RbHgInF6 (P312); GGA-PBEsol; elastic stiffness coefficient c33 22.19 GPa; elastic stiffness coefficient c44 10.48 GPa; Poisson's ratio (Hill) 0.343; speed of sound (longitudinal, polycrystalline) 2.815 km/s; transverse acoustic velocity vT in polycrystalline form 1.376 km/s; Debye temperature from elastic constants 170.3 K